Calculated properties

(101)-oriented AuCu I surface, 11.1 Å thick film / hybrid DFT (HSE06) / density of states within about 0.2 eV of the Fermi energy: 0.225 states/eV per atom
(001)-oriented ScPtAl surface (Pnma), 7.5 Å thick film / hybrid DFT (HSE06) / density of states within about 0.2 eV of the Fermi energy: 0.421 states/eV per atom
(110)-oriented Rh3Pd surface (P4/mmm), 5.7 Å thick film / hybrid DFT (HSE06) / density of states within about 0.2 eV of the Fermi energy: 0.932 states/eV per atom
Zr2VSi2 (P4/mbm) / SOGGA / density of states within about 0.2 eV of the Fermi energy: 0.587 states/eV per atom
(110)-oriented Ni3Sn2Sb surface (Cmcm), 5.9 Å thick film / DFT (r2SCAN) / density of states within about 0.2 eV of the Fermi energy: 0.591 states/eV per atom
Mg5PdCu4 (P4/mmm) / SOGGA / density of states within about 0.2 eV of the Fermi energy: 0.345 states/eV per atom
ZrVSe4 (P2/m), nanosheet, 2-layer-thick film / r²SCAN+D3(BJ) / density of states within about 0.2 eV of the Fermi energy: 0.300 states/eV per atom / spin polarization near the Fermi level: 66.66 % / maximum site-projected spin moment: 1.430 Bohr magnetons
Nb4GaC2P (P-6m2) / DFT (r2SCAN) / density of states within about 0.2 eV of the Fermi energy: 0.359 states/eV per atom
(100)-oriented La2Y2Ge2O surface (I4/mmm), 9.1 Å thick film / DFT (r2SCAN) / density of states within about 0.2 eV of the Fermi energy: 0.857 states/eV per atom
RhNiZn2 (Fm-3m) / hybrid DFT (HSE06) / density of states within about 0.2 eV of the Fermi energy: 0.234 states/eV per atom / mean magnitude of the group velocity on the Fermi surface: 8.188 10⁵ m/s
(10-10)-oriented Rh3Sn surface (P63/mmc), 14.5 Å thick film / hybrid DFT (HSE06) (remark: doubtful) / density of states within about 0.2 eV of the Fermi energy: 0.512 states/eV per atom
Co4PtAl5 (P4/mmm) / DFT-LDA / density of states within about 0.2 eV of the Fermi energy: 0.354 states/eV per atom